## GeSb2Se4(10-110) (R-3m, #166), Se termination above Sb, from the bulk band edges
r2SCAN+rVV10 results
electron affinity: 4.25 eV